Simulation summary

1. In$_2$B$_3$N$_4$As (space group Imm2): rev-vdW-DF2 volume per atom 11.6 Å3/atom